Relaxed structures from a DFT study of interstitial H near the interface of monoclinic ZrO2(001) on amorphous SiO2

They can include metastable forms and reference structures, such as a clean host or a free molecule. Learned potentials proposed many of the starting structures, and made any amorphous part.

A periodic cell (HO178Si39Zr50, charge -1), relaxed in r2SCAN:
268
Lattice="11.5549 0 0 0.1303 11.6515 0 0 0 26.6745" pbc="T T T"
O 10.622 1.854 0.118
O 0.551 4.124 0.074
O 2.937 8.709 0.129
O 8.045 8.897 0.097
O 3.508 11.425 0.066
O 1.207 6.809 0.239
O 6.274 4.196 0.3
O 2.83 2.308 0.492
O 9.761 5.386 0.52
O 0.632 9.399 0.522
O 7.547 0.283 0.606
Zr 5.78 11.501 0.657
O 5.502 7.074 0.813
Zr 10.115 9.092 1.001
Zr 3.572 6.829 1.054
Zr 0.832 2.266 1.254
Zr 7.874 4.541 1.251
Zr 9.229 0.8 1.413
Zr 4.82 3.221 1.374
Zr 0.169 5.643 1.61
Zr 2.475 10.2 1.575
Zr 6.903 8.061 1.683
O 1.247 0.337 1.791
O 8.431 2.73 1.823
O 3.708 4.918 1.785
O 5.957 9.835 1.897
O 10.783 7.442 2.041
O 5.547 1.478 2.345
O 10.242 10.798 2.424
O 7.841 6.236 2.478
O 0.957 3.83 2.57
O 3.358 8.464 2.616
O 8.729 8.751 2.746
O 10.944 1.775 2.765
O 6.39 4.062 2.837
O 1.792 6.34 2.821
O 3.94 11.075 2.796
O 3.599 2.884 3.237
O 10.436 5.181 3.241
O 8.22 0.58 3.289
O 1.29 9.839 3.292
O 5.976 7.676 3.525
Zr 0.261 0.032 3.699
Zr 7.253 2.348 3.721
Zr 2.705 4.669 3.748
Zr 9.624 7.062 3.761
Zr 4.932 9.463 3.794
Zr 4.048 1.09 4.043
Zr 8.785 10.421 4.127
Zr 10.995 3.41 4.187
Zr 6.421 5.764 4.194
Zr 1.839 8.029 4.175
O 1.997 0.815 4.433
O 8.979 3.073 4.543
O 4.414 5.463 4.502
O 6.766 10.13 4.503
O 11.375 7.614 4.626
O 5.944 1.371 5.047
O 1.357 3.705 5.129
O 8.328 6.021 5.139
O 10.671 10.681 5.079
O 3.721 8.361 5.206
O 11.293 1.517 5.369
O 6.715 3.851 5.411
O 9.097 8.495 5.431
O 4.474 10.85 5.391
O 2.147 6.167 5.452
O 3.661 2.115 5.923
O 8.389 11.472 5.943
O 10.624 4.488 5.978
O 1.422 9.101 5.952
O 6.06 6.702 6.089
Zr 1.649 1.785 6.339
Zr 8.595 4.13 6.396
Zr 4.013 6.459 6.441
Zr 10.998 8.731 6.425
Zr 6.384 11.098 6.356
Zr 5.399 2.814 6.743
Zr 10.022 0.462 6.755
Zr 0.821 5.16 6.831
Zr 7.814 7.456 6.839
Zr 3.181 9.774 6.811
O 2.217 11.582 7.077
O 9.124 2.314 7.198
O 4.454 4.615 7.164
O 6.871 9.273 7.173
O 11.515 6.991 7.334
O 6.292 1.111 7.691
O 1.696 3.44 7.74
O 11.01 10.417 7.688
O 8.687 5.757 7.791
O 4.089 8.071 7.825
O 0.148 1.346 7.978
O 7.135 3.695 8.019
O 4.882 10.64 7.997
O 2.523 6.007 8.096
O 9.509 8.3 8.15
O 8.921 0.122 8.571
O 4.347 2.505 8.57
O 2.055 9.418 8.577
O 11.268 4.819 8.655
O 6.775 7.16 8.723
Zr 8.022 1.941 8.975
Zr 3.403 4.3 9.038
Zr 5.801 8.957 9.031
Zr 1.129 11.27 8.958
Zr 10.408 6.652 9.202
Zr 4.757 0.662 9.354
Zr 0.197 2.981 9.407
Zr 7.239 5.315 9.44
Zr 2.576 7.667 9.533
Zr 9.533 9.985 9.475
O 2.748 0.31 9.709
O 5.224 5.018 9.853
O 7.54 9.622 9.863
O 9.745 2.474 9.978
O 0.611 7.192 10.097
O 6.68 0.913 10.304
O 2.055 3.293 10.331
O 11.398 10.344 10.276
O 9.085 5.514 10.418
O 4.535 7.876 10.445
O 0.49 1.159 10.575
O 7.441 3.407 10.571
O 5.284 10.363 10.609
O 2.957 5.692 10.695
O 9.889 8.044 10.944
O 4.375 1.698 11.101
O 2.223 8.895 11.222
O 9.078 11.126 11.238
O 11.341 4.016 11.27
O 6.866 6.271 11.591
Zr 2.323 1.198 11.656
Zr 9.28 3.776 11.657
Zr 4.872 6.003 11.665
Zr 7.176 10.63 11.74
Zr 6.18 2.291 11.832
Zr 10.691 0.287 11.941
Zr 1.572 4.663 12.038
Zr 0.274 8.365 11.957
Zr 4.013 9.507 11.998
O 3.228 11.197 12.251
O 5.096 4.006 12.45
O 7.599 8.915 12.547
Zr 8.552 7.201 12.553
O 1.606 6.84 12.669
O 11.11 10.069 12.732
O 9.678 1.981 12.885
O 2.592 2.968 12.877
O 0.91 0.38 12.99
O 7.322 0.803 12.953
O 7.607 3.259 13.135
O 4.142 7.641 13.069
O 9.482 5.096 13.169
O 5.509 10.741 13.251
O 3.391 5.293 13.376
O 10.694 7.185 13.415
O 4.906 1.853 13.581
Si 4.018 3.4 13.559
Si 8.265 1.906 13.741
O 0.504 4.788 13.702
Si 2.866 6.808 13.682
H 10.492 0.247 13.938
Si 10.752 5.641 14.052
O 1.379 9.384 14.07
Si 4.936 0.309 14.24
Si 0.247 10.845 14.182
O 8.169 7.012 14.532
O 3.457 0.157 14.819
O 3.967 3.586 15.132
O 10.59 10.114 15.11
O 2.509 7.265 15.179
O 8.101 1.8 15.36
O 5.928 0.394 15.512
Si 1.795 8.701 15.503
O 1.079 11.535 15.506
O 10.6 5.374 15.648
Si 2.593 11.3 15.972
Si 8.232 7.272 16.113
O 2.849 9.704 16.212
Si 6.799 1.47 16.333
O 0.513 8.475 16.446
O 9.342 8.367 16.538
Si 10.647 9.295 16.452
Si 4.524 3.636 16.625
O 6.774 7.736 16.611
O 5.943 2.824 16.677
O 4.625 5.21 16.981
O 8.631 6 17.082
Si 10.163 5.493 17.204
O 2.877 0.386 17.339
O 3.374 2.992 17.557
O 7.185 0.755 17.735
O 4.467 7.8 17.703
O 10.635 10.258 17.746
O 11.229 6.514 17.89
Si 5.999 8.36 17.864
O 6.317 9.944 17.874
Si 3.988 6.272 18.031
O 2.377 6.159 18.118
O 10.215 4.218 18.247
Si 2.864 1.66 18.306
Si 7.07 11.118 18.711
O 1.36 1.829 18.858
Si 0.955 6.386 18.87
Si 10.159 10.643 19.219
O 6.491 7.806 19.321
O 8.534 10.717 19.302
O 4.685 5.868 19.443
O 3.916 1.434 19.494
O 10.74 0.39 19.61
O 1.093 7.733 19.728
Si 10.772 4.246 19.801
O 0.591 5.12 19.827
O 6.053 11.416 19.941
Si 0.328 1.44 20.044
Si 5.975 6.529 20.16
O 7.206 5.498 20.317
O 10.733 9.524 20.253
O 11.086 2.791 20.405
O 1.801 10.105 20.539
Si 4.798 0.707 20.614
Si 0.644 8.954 20.65
O 9.683 4.891 20.819
O 1.204 0.892 21.311
O 5.667 1.825 21.387
Si 8.231 5.033 21.482
O 3.84 11.556 21.549
O 5.45 6.919 21.649
Si 2.241 11.227 21.641
O 7.671 3.596 22.061
O 5.17 4.285 22.081
O 0.578 8.484 22.2
Si 6.163 3.028 22.321
Si 5.045 5.775 22.717
O 8.272 6.185 22.652
O 1.82 10.612 23.103
O 3.566 5.918 23.284
Si 0.818 9.375 23.523
O 6.032 2.434 23.834
O 6.063 5.881 23.974
Si 7.477 6.638 24.01
O 10.961 9.912 24.071
O 7.237 8.214 24.281
O 10.236 0.701 24.407
O 11.325 3.009 24.495
O 1.764 4.634 24.461
O 8.431 10.454 24.543
O 3.549 1.45 24.628
Si 3.253 5.179 24.697
O 1.406 8.438 24.693
O 10.871 5.559 24.816
Si 4.845 2.427 24.916
Si 9.945 10.851 24.88
O 4.223 3.909 25.007
Si 0.358 4.377 25.139
Si 11.208 1.621 25.272
O 8.299 6.072 25.29
Si 7.404 9.461 25.327
O 1.156 1.067 25.704
O 6.075 10.265 25.745
Si 9.822 6.28 25.814
O 3.47 6.193 25.878
Si 2.788 1.099 26.021
O 10.262 7.793 26.061
Si 1.436 8.289 26.292
O 5.31 1.845 26.372
O 10.084 10.859 26.498

A periodic cell (HO178Si39Zr50, net moment 1 μB), relaxed in r2SCAN:
268
Lattice="11.5549 0 0 0.1303 11.6515 0 0 0 26.6745" pbc="T T T"
O 10.61 1.859 0.104
O 0.563 4.127 0.052
O 2.914 8.715 0.092
O 8.033 8.921 0.108
O 3.492 11.422 0.065
O 1.194 6.811 0.204
O 6.226 4.2 0.308
O 2.808 2.301 0.496
O 9.759 5.357 0.545
O 0.611 9.393 0.494
O 7.518 0.28 0.615
Zr 5.747 11.496 0.673
O 5.492 7.073 0.779
Zr 3.562 6.829 0.993
Zr 10.098 9.088 0.987
Zr 0.813 2.259 1.242
Zr 7.842 4.531 1.238
Zr 9.207 0.797 1.401
Zr 4.784 3.219 1.391
Zr 0.156 5.639 1.594
Zr 2.446 10.188 1.552
Zr 6.886 8.05 1.673
O 1.221 0.327 1.79
O 8.397 2.72 1.82
O 3.67 4.927 1.772
O 5.934 9.816 1.899
O 10.76 7.432 2.033
O 5.52 1.469 2.37
O 10.214 10.789 2.414
O 7.817 6.219 2.474
O 0.927 3.82 2.561
O 3.328 8.448 2.586
O 8.705 8.735 2.738
O 10.918 1.762 2.763
O 6.36 4.049 2.842
O 1.75 6.33 2.822
O 3.914 11.06 2.784
O 3.557 2.87 3.238
O 10.42 5.168 3.247
O 8.197 0.566 3.29
O 1.26 9.82 3.275
O 5.94 7.647 3.512
Zr 0.228 0.011 3.687
Zr 7.214 2.322 3.718
Zr 2.66 4.655 3.737
Zr 9.589 7.037 3.743
Zr 4.895 9.436 3.774
Zr 4.015 1.07 4.039
Zr 1.802 8.014 4.148
Zr 8.751 10.398 4.11
Zr 10.954 3.393 4.177
Zr 6.384 5.742 4.189
O 1.966 0.78 4.445
O 8.942 3.054 4.544
O 4.377 5.421 4.512
O 6.729 10.106 4.493
O 11.34 7.6 4.609
O 5.908 1.338 5.057
O 1.317 3.674 5.133
O 8.288 5.987 5.147
O 10.634 10.651 5.071
O 3.679 8.326 5.189
O 11.259 1.486 5.379
O 6.675 3.816 5.424
O 9.049 8.458 5.413
O 4.433 10.817 5.381
O 2.103 6.129 5.452
O 3.623 2.092 5.926
O 1.38 9.077 5.938
O 8.353 11.426 5.947
O 10.582 4.445 5.99
O 6.011 6.662 6.089
Zr 1.614 1.751 6.338
Zr 6.346 11.053 6.343
Zr 8.554 4.093 6.4
Zr 3.97 6.411 6.431
Zr 10.954 8.69 6.394
Zr 9.986 0.427 6.742
Zr 5.361 2.776 6.747
Zr 0.784 5.111 6.823
Zr 7.769 7.411 6.826
Zr 3.141 9.737 6.783
O 2.186 11.551 7.101
O 9.072 2.273 7.196
O 4.423 4.582 7.199
O 6.795 9.207 7.154
O 11.435 6.924 7.298
O 6.251 1.07 7.696
O 10.963 10.374 7.687
O 1.656 3.394 7.758
O 8.639 5.712 7.821
O 4.034 8.034 7.817
O 0.114 1.294 8.011
O 7.083 3.653 8.048
O 4.836 10.604 7.987
O 2.478 5.964 8.099
O 9.442 8.257 8.093
O 2.002 9.368 8.544
O 8.875 0.086 8.555
O 4.289 2.448 8.579
O 11.223 4.747 8.676
O 6.71 7.096 8.745
Zr 7.978 1.895 8.968
Zr 3.348 4.246 9.043
Zr 5.721 8.891 9.015
Zr 1.103 11.206 8.951
Zr 10.318 6.578 9.145
Zr 4.734 0.61 9.336
Zr 0.155 2.926 9.429
Zr 9.452 9.928 9.398
Zr 7.152 5.258 9.492
Zr 2.516 7.626 9.509
O 2.728 0.231 9.747
O 7.459 9.621 9.79
O 5.14 4.918 9.941
O 9.717 2.436 9.962
O 0.539 7.158 10
O 6.624 0.862 10.308
O 11.331 10.218 10.267
O 2.022 3.207 10.367
O 9.018 5.445 10.482
O 4.448 7.809 10.46
O 0.464 0.998 10.629
O 7.405 3.325 10.597
O 5.191 10.322 10.59
O 2.861 5.646 10.708
O 9.771 7.984 10.814
O 4.336 1.655 11.128
O 2.122 8.949 11.165
O 9.026 11.079 11.185
O 11.33 3.922 11.328
Zr 2.323 1.219 11.617
O 6.75 6.152 11.608
Zr 9.281 3.663 11.675
Zr 4.742 5.972 11.722
Zr 7.124 10.556 11.699
Zr 6.158 2.248 11.847
Zr 0.115 8.342 11.79
Zr 10.681 0.004 11.917
Zr 3.877 9.554 11.973
Zr 1.559 4.645 12.103
O 7.525 8.784 12.397
O 3.058 11.249 12.441
Zr 8.483 7.078 12.451
O 5.013 3.883 12.592
O 1.481 6.965 12.644
O 11.055 9.933 12.779
O 7.22 0.743 12.946
O 9.678 1.683 12.917
O 2.546 2.924 12.936
O 7.653 3.136 13.129
O 4.02 7.798 13.095
O 0.687 0.648 13.243
O 9.436 4.988 13.182
O 5.509 10.618 13.172
O 10.576 7.132 13.271
O 3.299 5.468 13.366
Si 4.005 3.11 13.632
O 4.759 1.6 13.692
Si 8.269 1.757 13.733
O 0.479 4.849 13.729
Si 2.728 6.962 13.671
H 8.586 10.421 13.745
Si 10.674 5.643 14.022
Si 5.042 0.059 14.317
O 1.583 9.896 14.34
O 8.18 7.032 14.459
Si 0.836 11.373 14.557
O 3.901 3.559 15.136
O 3.946 11.105 15.142
O 2.293 7.479 15.15
O 10.885 11.113 15.153
O 8.195 1.72 15.358
O 6.138 0.269 15.473
O 10.493 5.426 15.62
Si 1.615 8.877 15.621
O 9.059 9.207 15.686
O 1.535 0.391 15.799
Si 8.338 7.744 15.883
O 11.627 8.743 16.076
Si 10.454 9.879 16.125
Si 6.887 1.411 16.32
Si 2.933 11.2 16.379
O 5.985 2.757 16.538
O 6.879 7.917 16.534
Si 4.593 3.611 16.58
O 2.475 9.675 16.756
O 4.767 5.185 16.888
O 9.167 6.976 17.077
Si 10.378 5.909 17.155
O 3.453 0.319 17.629
O 3.498 2.982 17.581
O 0.216 6.598 17.612
O 10.337 10.465 17.608
O 4.653 7.764 17.731
O 7.22 0.788 17.774
Si 6.158 8.386 17.884
Si 4.25 6.213 18.034
O 6.381 9.978 17.968
O 10.133 4.754 18.309
O 2.672 6.092 18.275
Si 3.085 1.685 18.434
O 1.51 1.659 18.762
Si 7.078 11.186 18.795
Si 1.223 6.466 18.862
Si 10.133 10.736 19.174
O 6.719 7.774 19.293
O 5.048 5.732 19.354
O 8.528 10.821 19.449
O 10.784 0.443 19.563
O 3.999 1.745 19.748
O 1.303 7.856 19.663
Si 10.827 4.451 19.778
O 0.649 5.308 19.838
Si 0.393 1.499 19.931
O 5.99 11.497 19.95
O 10.826 9.539 20.025
O 11.19 2.91 20.054
Si 6.217 6.5 20.154
O 7.462 5.516 20.4
O 1.826 10.257 20.512
Si 0.728 9.052 20.558
Si 4.844 0.811 20.75
O 9.87 4.876 21.016
O 1.193 1.031 21.286
O 3.697 0.016 21.616
O 5.85 1.765 21.569
Si 8.397 5.04 21.629
O 5.55 6.886 21.591
Si 2.22 11.359 21.653
O 5.285 4.263 22.065
O 0.578 8.59 22.109
O 7.798 3.617 22.198
Si 6.288 3.043 22.43
Si 5.103 5.76 22.667
O 8.37 6.204 22.782
O 1.751 10.713 23.089
O 3.605 5.883 23.196
Si 0.782 9.433 23.474
O 6.095 2.518 23.959
O 6.07 5.889 23.962
O 10.905 9.914 24.029
Si 7.476 6.646 24.079
O 7.227 8.221 24.317
O 10.227 0.71 24.397
O 1.727 4.733 24.413
O 11.362 3.003 24.474
O 8.394 10.484 24.547
O 3.566 1.456 24.635
Si 3.244 5.21 24.635
O 1.372 8.484 24.644
O 10.801 5.523 24.817
Si 9.918 10.864 24.864
Si 4.839 2.459 24.956
O 4.165 3.919 25.003
Si 0.351 4.39 25.119
Si 11.208 1.623 25.259
Si 7.383 9.484 25.342
O 8.233 6.07 25.401
O 1.15 1.057 25.699
O 3.474 6.246 25.799
Si 9.79 6.256 25.842
O 6.045 10.271 25.76
Si 2.782 1.098 26.016
O 10.235 7.771 26.062
Si 1.413 8.294 26.245
O 5.273 1.856 26.414
O 10.068 10.862 26.484

A periodic cell (HO178Si39Zr50, charge -1), relaxed in r2SCAN:
268
Lattice="11.5549 0 0 0.1303 11.6515 0 0 0 26.6745" pbc="T T T"
O 10.618 1.855 0.1
O 0.564 4.127 0.054
O 2.912 8.716 0.093
O 8.031 8.919 0.108
O 3.5 11.423 0.068
O 1.193 6.81 0.204
O 6.225 4.207 0.31
O 2.803 2.304 0.488
O 9.756 5.354 0.544
O 0.607 9.393 0.493
O 7.517 0.288 0.585
Zr 5.749 11.498 0.685
O 5.488 7.086 0.764
Zr 3.563 6.83 1.002
Zr 10.096 9.083 0.992
Zr 0.813 2.258 1.25
Zr 7.842 4.528 1.245
Zr 9.201 0.793 1.394
Zr 4.787 3.219 1.4
Zr 0.157 5.638 1.604
Zr 2.448 10.184 1.561
Zr 6.88 8.047 1.681
O 1.229 0.328 1.789
O 8.4 2.717 1.811
O 3.678 4.93 1.775
O 5.946 9.823 1.907
O 10.759 7.429 2.029
O 5.514 1.459 2.359
O 10.211 10.783 2.402
O 7.811 6.215 2.476
O 0.926 3.815 2.564
O 3.327 8.442 2.588
O 8.704 8.723 2.732
O 10.917 1.755 2.759
O 6.36 4.037 2.845
O 1.751 6.324 2.825
O 3.915 11.051 2.79
O 3.553 2.865 3.234
O 10.418 5.165 3.243
O 8.175 0.552 3.255
O 1.257 9.815 3.27
O 5.923 7.633 3.502
Zr 0.23 0.01 3.689
Zr 7.217 2.315 3.725
Zr 2.661 4.654 3.752
Zr 9.586 7.035 3.752
Zr 4.893 9.433 3.791
Zr 4.011 1.067 4.049
Zr 8.745 10.396 4.103
Zr 10.958 3.39 4.187
Zr 6.383 5.736 4.204
Zr 1.806 8.011 4.163
O 1.968 0.76 4.452
O 8.944 3.043 4.536
O 4.379 5.407 4.524
O 6.728 10.07 4.508
O 11.342 7.596 4.604
O 5.901 1.341 5.046
O 1.322 3.676 5.135
O 8.287 5.988 5.145
O 10.629 10.654 5.056
O 3.681 8.329 5.2
O 11.271 1.491 5.37
O 6.677 3.814 5.428
O 9.054 8.457 5.41
O 4.44 10.819 5.39
O 2.109 6.131 5.456
O 3.617 2.091 5.921
O 1.378 9.08 5.935
O 8.339 11.464 5.876
O 10.582 4.44 5.984
O 6.01 6.677 6.087
Zr 1.615 1.732 6.36
Zr 8.553 4.082 6.412
Zr 10.957 8.674 6.401
Zr 6.35 11.05 6.357
Zr 3.969 6.409 6.454
Zr 9.974 0.428 6.717
Zr 5.356 2.769 6.761
Zr 0.787 5.096 6.839
Zr 7.771 7.409 6.846
Zr 3.139 9.739 6.816
O 2.187 11.549 7.127
O 9.073 2.271 7.181
O 4.435 4.581 7.212
O 6.85 9.234 7.202
O 11.442 6.912 7.289
O 6.229 1.063 7.684
O 10.952 10.374 7.675
O 1.655 3.372 7.762
O 8.634 5.698 7.816
O 4.036 8.03 7.834
O 0.095 1.275 8.015
O 4.84 10.589 7.99
O 7.081 3.63 8.051
O 2.483 5.946 8.1
O 9.452 8.233 8.081
O 8.791 0.051 8.416
O 1.984 9.36 8.547
O 4.273 2.435 8.578
O 11.227 4.731 8.669
O 6.717 7.09 8.747
Zr 7.968 1.866 8.974
Zr 1.056 11.193 9.001
Zr 3.345 4.228 9.059
Zr 5.763 8.914 9.07
Zr 10.323 6.561 9.154
Zr 9.445 9.951 9.347
Zr 4.707 0.588 9.37
Zr 0.141 2.896 9.446
Zr 7.149 5.245 9.498
Zr 2.541 7.629 9.519
O 2.679 0.22 9.772
O 9.696 2.47 9.919
O 7.496 9.585 9.888
O 5.139 4.893 9.952
O 0.56 7.127 9.98
O 6.582 0.887 10.295
O 11.294 10.149 10.28
O 2.009 3.192 10.378
O 9.011 5.433 10.471
O 4.481 7.788 10.469
O 7.4 3.322 10.594
O 5.167 10.332 10.571
O 0.383 0.971 10.663
O 2.865 5.636 10.715
O 9.783 7.927 10.82
O 9.041 11.304 10.902
O 4.286 1.653 11.138
O 2.155 8.931 11.158
O 11.323 3.931 11.326
Zr 2.244 1.19 11.639
O 6.751 6.133 11.613
Zr 9.269 3.651 11.673
Zr 4.744 5.971 11.732
Zr 6.113 2.272 11.826
Zr 0.129 8.305 11.765
Zr 7.353 10.587 11.856
Zr 3.922 9.573 11.975
Zr 1.552 4.638 12.103
Zr 10.646 11.559 12.08
Zr 8.5 7.051 12.46
O 7.577 8.756 12.459
O 3.064 11.241 12.464
O 4.968 3.878 12.602
O 1.487 6.957 12.651
O 11.115 9.841 12.819
O 9.648 1.767 12.931
O 2.504 2.912 12.949
O 7.151 0.842 12.957
O 7.606 3.2 13.125
O 4.032 7.793 13.095
H 8.94 10.876 13.123
O 9.446 4.965 13.185
O 5.558 10.622 13.182
O 0.671 0.641 13.255
O 10.584 7.105 13.282
O 3.297 5.468 13.381
Si 3.966 3.092 13.636
O 4.709 1.589 13.71
Si 8.23 1.829 13.736
O 0.489 4.833 13.745
Si 2.738 6.965 13.673
Si 10.679 5.621 14.025
Si 5.049 0.058 14.315
O 1.619 9.915 14.371
O 8.189 6.977 14.483
Si 0.87 11.386 14.574
O 3.867 3.551 15.142
O 2.311 7.488 15.157
O 3.984 11.061 15.165
O 10.92 11.119 15.169
O 8.175 1.78 15.365
O 6.136 0.298 15.48
O 10.491 5.397 15.627
Si 1.629 8.882 15.633
O 9.073 9.19 15.664
O 1.581 0.414 15.805
Si 8.354 7.733 15.876
O 11.64 8.739 16.08
Si 10.459 9.868 16.105
Si 6.877 1.442 16.321
Si 2.96 11.194 16.386
O 6.898 7.92 16.542
O 5.966 2.78 16.556
Si 4.57 3.624 16.575
O 2.474 9.682 16.785
O 4.744 5.202 16.87
O 9.18 6.974 17.086
Si 10.38 5.897 17.152
O 3.472 0.328 17.637
O 3.487 3.003 17.596
O 0.225 6.575 17.608
O 10.322 10.442 17.599
O 4.662 7.777 17.731
O 7.215 0.813 17.777
Si 6.17 8.397 17.88
Si 4.254 6.227 18.027
O 6.384 9.991 17.963
O 10.133 4.748 18.317
O 2.681 6.108 18.299
Si 3.087 1.692 18.433
O 1.511 1.66 18.761
Si 7.076 11.204 18.785
Si 1.221 6.462 18.864
Si 10.128 10.737 19.158
O 5.068 5.735 19.335
O 6.721 7.791 19.299
O 8.525 10.838 19.443
O 10.786 0.444 19.536
O 1.278 7.854 19.665
O 3.992 1.757 19.756
Si 10.828 4.447 19.781
O 0.653 5.302 19.843
Si 0.392 1.495 19.923
O 5.987 11.507 19.945
O 10.815 9.551 20.033
O 11.189 2.905 20.061
Si 6.222 6.509 20.147
O 7.469 5.528 20.398
O 1.823 10.25 20.511
Si 0.715 9.053 20.559
Si 4.84 0.816 20.747
O 9.873 4.873 21.022
O 1.185 1.022 21.281
O 3.693 0.013 21.61
O 5.845 1.766 21.572
Si 8.398 5.045 21.629
O 5.543 6.887 21.581
Si 2.217 11.354 21.649
O 5.279 4.265 22.059
O 0.571 8.589 22.11
O 7.792 3.623 22.195
Si 6.283 3.048 22.431
Si 5.1 5.763 22.662
O 8.371 6.21 22.78
O 1.75 10.708 23.085
O 3.603 5.891 23.194
Si 0.778 9.431 23.476
O 6.094 2.525 23.959
O 6.072 5.89 23.952
O 10.9 9.915 24.023
Si 7.476 6.65 24.079
O 7.224 8.223 24.316
O 10.227 0.709 24.395
O 1.724 4.742 24.41
O 11.376 2.997 24.474
O 8.391 10.482 24.545
O 3.568 1.456 24.634
Si 3.24 5.217 24.635
O 1.37 8.485 24.645
O 10.795 5.513 24.816
Si 9.914 10.864 24.863
Si 4.837 2.463 24.958
O 4.162 3.924 24.989
Si 0.352 4.387 25.123
Si 11.216 1.616 25.259
Si 7.379 9.485 25.348
O 8.233 6.069 25.395
O 1.155 1.039 25.687
O 3.473 6.249 25.8
Si 9.789 6.253 25.843
O 6.04 10.269 25.76
Si 2.784 1.094 26.017
O 10.235 7.768 26.055
Si 1.412 8.294 26.249
O 5.272 1.865 26.414
O 10.068 10.858 26.479
